Calculated properties

| formula | symmetry | measured | theory | result |
|---|---|---|---|---|
| ZrTa3C4 | Cmmm | - | r2SCAN | ρ_calc 12.29 g/cc; decomposition energy (negative if stable) 0 meV atom⁻¹; cohesive energy E_c 8.29 eV/atom; density of states at the Fermi energy 0.29 per eV per atom |
| pyrochlore Y2Mo2O7 | - | - | r2SCAN | ρ_calc 5.91 g/cc; decomposition energy (negative if stable) 51 meV atom⁻¹; cohesive energy E_c 6.47 eV/atom; density of states at the Fermi energy 0.23 per eV per atom |
| B2 SrO | - | SrO (rock-salt, Fm-3m): density = 5.1 g/cm³ | r2SCAN | ρ_calc 5.77 g/cc; decomposition energy (negative if stable) 381 meV atom⁻¹ |
| normal spinel MgIn2S4 | - | density = 4.132 g/cm³ (spinel, X-ray density) | r²SCAN+rVV10 | ρ_calc 4.07 g/cc; decomposition energy (negative if stable) -10 meV atom⁻¹; cohesive energy E_c 3.83 eV/atom |
| NiRhB | Pnma, #62 | - | r2SCAN | ρ_calc 9.74 g/cc; decomposition energy (negative if stable) 33 meV atom⁻¹; cohesive energy E_c 5.71 eV/atom; density of states at the Fermi energy 0.77 per eV per atom |
| GdMoO4F | P2_1/c, #14 | - | r²SCAN+U | ρ_calc 5.51 g/cc; decomposition energy (negative if stable) -4 meV atom⁻¹ |
| Pd5Hg2In | I4/mmm | - | r2SCAN | ρ_calc 13.00 g/cc; decomposition energy (negative if stable) 11 meV atom⁻¹; cohesive energy E_c 3.33 eV/atom; density of states at the Fermi energy 0.34 per eV per atom |
| Mn3WO6 | R-3 | - | r2SCAN | ρ_calc 6.31 g/cc; decomposition energy (negative if stable) 29 meV atom⁻¹; cohesive energy E_c 5.59 eV/atom |
| HfIrCu | Pnma, #62 | - | r2SCAN | ρ_calc 14.88 g/cc; decomposition energy (negative if stable) 129 meV atom⁻¹; cohesive energy E_c 6.37 eV/atom; density of states at the Fermi energy 0.45 per eV per atom |
| La2CuO4 | Cmce | density = 7.03 g/cm³ (single crystal, annealed in N2) | r²SCAN+U | ρ_calc 7.03 g/cc; decomposition energy (negative if stable) 22 meV atom⁻¹ |
| Ta4FeGa | P4/mcc | - | r2SCAN | ρ_calc 14.38 g/cc; decomposition energy (negative if stable) 23 meV atom⁻¹; cohesive energy E_c 6.68 eV/atom; density of states at the Fermi energy 0.62 per eV per atom |
| Sc3AsTe2 | R-3m, #166 | - | r2SCAN | ρ_calc 5.42 g/cc; decomposition energy (negative if stable) 6 meV atom⁻¹; cohesive energy E_c 4.72 eV/atom; density of states at the Fermi energy 0.72 per eV per atom |
| K3BrCl2 | Immm, #71 | - | optB86b-vdW | ρ_calc 2.31 g/cc; decomposition energy (negative if stable) 5 meV atom⁻¹ |
| Mg2In2SeS4 | P-3m1 | - | rev-vdW-DF2 | ρ_calc 3.86 g/cc; decomposition energy (negative if stable) 47 meV atom⁻¹ |
| Ni4SnAs3 | Imm2, #44 | - | r²SCAN+rVV10 | ρ_calc 8.25 g/cc; decomposition energy (negative if stable) 11 meV atom⁻¹; cohesive energy E_c 4.33 eV/atom; density of states at the Fermi energy 0.40 per eV per atom |
| CdSnGeAsP | P1, #1 | - | r²SCAN+rVV10 | ρ_calc 5.72 g/cc; decomposition energy (negative if stable) 83 meV atom⁻¹; cohesive energy E_c 3.14 eV/atom |
| In3PS3 | Cmc2_1, #36 | In3PS3 (cubic): density = 4.99 g/cm³ | r2SCAN | ρ_calc 4.15 g/cc; decomposition energy (negative if stable) 47 meV atom⁻¹; cohesive energy E_c 3.39 eV/atom |
| LaSbO4 | P21/c | - | r2SCAN | ρ_calc 6.52 g/cc; decomposition energy (negative if stable) -43 meV atom⁻¹; cohesive energy E_c 5.53 eV/atom |
| TlAgCd2Se4 | Cm, #8 | - | r²SCAN+rVV10 | ρ_calc 6.20 g/cc; decomposition energy (negative if stable) 32 meV atom⁻¹; cohesive energy E_c 2.81 eV/atom |
| beta-MoB2 | R-3m | density = 7.12 g/cm³ (rhomb); MoB2 (hexagonal, P6/mmm): cohesive energy = 6.55 eV per atom (atomization energy from thermochemical data at 298 K) | r2SCAN | ρ_calc 7.14 g/cc; decomposition energy (negative if stable) -51 meV atom⁻¹; cohesive energy E_c 6.45 eV/atom; density of states at the Fermi energy 0.30 per eV per atom |
| CsV3O8 | P2_1/m, #11 | - | r²SCAN+rVV10 | ρ_calc 4.03 g/cc; decomposition energy (negative if stable) -22 meV atom⁻¹; cohesive energy E_c 5.76 eV/atom |
| CsCaInO3 | Cmcm | - | r2SCAN | ρ_calc 4.57 g/cc; cohesive energy E_c 4.33 eV/atom |
| BaAu3Zn2 | Cmcm, #63 | - | r2SCAN | ρ_calc 10.95 g/cc; decomposition energy (negative if stable) -25 meV atom⁻¹; cohesive energy E_c 3.10 eV/atom; density of states at the Fermi energy 0.36 per eV per atom |
| Cu3Se2S | Cmcm, #63 | - | r2SCAN | ρ_calc 5.69 g/cc; decomposition energy (negative if stable) -6 meV atom⁻¹; cohesive energy E_c 3.52 eV/atom; density of states at the Fermi energy 0.32 per eV per atom |
| Hf2AlC MAX phase | - | density = 9.94 g/cm³ (theoretical density from lattice parameters) | r2SCAN | ρ_calc 9.94 g/cc; decomposition energy (negative if stable) 24 meV atom⁻¹; cohesive energy E_c 6.75 eV/atom; density of states at the Fermi energy 0.27 per eV per atom |
| CaPbTe2 | P4/mmm, #123 | - | r²SCAN+rVV10 | ρ_calc 6.27 g/cc; decomposition energy (negative if stable) 8 meV atom⁻¹; cohesive energy E_c 3.78 eV/atom |
| PdCd2Ga | P63/mmc | - | r2SCAN | ρ_calc 9.01 g/cc; decomposition energy (negative if stable) 2 meV atom⁻¹; cohesive energy E_c 2.60 eV/atom; density of states at the Fermi energy 0.23 per eV per atom |
| HfTaAlC | P-6m2, #187 | - | r2SCAN | ρ_calc 10.85 g/cc; decomposition energy (negative if stable) 33 meV atom⁻¹; cohesive energy E_c 7.07 eV/atom; density of states at the Fermi energy 0.33 per eV per atom |
| La5Sb4S | I4/m, #87 | - | r²SCAN+rVV10 | ρ_calc 6.12 g/cc; decomposition energy (negative if stable) 22 meV atom⁻¹; cohesive energy E_c 5.23 eV/atom; density of states at the Fermi energy 0.26 per eV per atom |
| La3Ta2N6 | I4/mmm, #139 | - | r2SCAN | ρ_calc 8.57 g/cc; decomposition energy (negative if stable) -150 meV atom⁻¹; cohesive energy E_c 6.77 eV/atom; density of states at the Fermi energy 0.16 per eV per atom |
| CaBe2Ge2-type SrPd2Sb2 | - | - | r2SCAN | ρ_calc 7.70 g/cc; decomposition energy (negative if stable) -26 meV atom⁻¹; cohesive energy E_c 3.85 eV/atom; density of states at the Fermi energy 0.41 per eV per atom |
| Cd2SnSiP4 | I-4, #82 | - | r2SCAN | ρ_calc 4.42 g/cc; decomposition energy (negative if stable) 4 meV atom⁻¹; cohesive energy E_c 3.18 eV/atom |